Simulation summary

[r²SCAN+U] NaTl4Np3O12 [I4/mmm]: nearest-neighbour Np–O distance = 1.86 Å, nearest-neighbour Na–O distance = 2.46 Å, nearest-neighbour Tl–O distance = 3.06 Å
[r2SCAN] ScAgGe2 [P4/mmm]: nearest-neighbour Ag–Ge distance = 2.90 Å, nearest-neighbour Sc–Ge distance = 2.90 Å
[r²SCAN+rVV10] C9H19ClN2O2S2Si [Pc]: nearest-neighbour H–C distance = 1.09 Å, nearest-neighbour C–O distance = 1.28 Å, nearest-neighbour N–C distance = 1.31 Å, nearest-neighbour C–S distance = 1.80 Å, nearest-neighbour Si–O distance = 1.84 Å, nearest-neighbour H–Cl distance = 2.41 Å
[r²SCAN+rVV10] Rb3Nd2PmS6 [C2/m]: nearest-neighbour Pm–S distance = 2.84 Å, nearest-neighbour Nd–S distance = 2.86 Å, nearest-neighbour Rb–S distance = 3.32 Å
[r²SCAN+U] LiCuMn2O6 [Cm]: nearest-neighbour Cu–O distance = 1.84 Å, nearest-neighbour Mn–O distance = 1.84 Å, nearest-neighbour Li–O distance = 1.97 Å
[r2SCAN] NiAlS2 [I212121]: nearest-neighbour Ni–S distance = 2.22 Å, nearest-neighbour Al–S distance = 2.25 Å
[r2SCAN] LaMgAg2Au4 [R-3m]: nearest-neighbour Mg–Au distance = 2.70 Å, nearest-neighbour Ag–Au distance = 2.82 Å, nearest-neighbour La–Au distance = 3.13 Å
[r²SCAN+rVV10] SrZn2Bi2 [P-3m1]: nearest-neighbour Zn–Bi distance = 2.78 Å, nearest-neighbour Sr–Bi distance = 3.38 Å
[r²SCAN+rVV10] fcc krypton: shortest Kr–Kr distance = 3.94 Å
[r²SCAN+rVV10] FrMgAuS2 [Cmme]: nearest-neighbour Au–S distance = 2.33 Å, nearest-neighbour Mg–S distance = 2.47 Å, nearest-neighbour Fr–S distance = 3.57 Å
[r2SCAN] SrCuIrO6 [C2]: nearest-neighbour Ir–O distance = 1.79 Å, nearest-neighbour Cu–O distance = 1.81 Å, nearest-neighbour Sr–O distance = 2.48 Å
[r2SCAN] ZrPd7 [Fm-3m]: shortest Pd–Pd distance = 2.80 Å, nearest-neighbour Zr–Pd distance = 2.80 Å
[r2SCAN] TlCrSeO6 [P312]: nearest-neighbour Se–O distance = 1.82 Å, nearest-neighbour Cr–O distance = 1.94 Å, nearest-neighbour Tl–O distance = 2.29 Å
[r2SCAN] La2ScMg6 [P6/mmm]: shortest Mg–Mg distance = 2.95 Å, shortest La–La distance = 3.30 Å, shortest Sc–Sc distance = 3.30 Å
[r²SCAN+rVV10] LiCl2 [P-1]: shortest Cl–Cl distance = 2.04 Å, nearest-neighbour Li–Cl distance = 2.38 Å
[r²SCAN+rVV10] C14H10BrNO2 [Cc]: nearest-neighbour H–N distance = 1.02 Å, nearest-neighbour C–H distance = 1.08 Å, nearest-neighbour C–O distance = 1.21 Å, shortest C–C distance = 1.38 Å, nearest-neighbour C–N distance = 1.39 Å, nearest-neighbour C–Br distance = 1.90 Å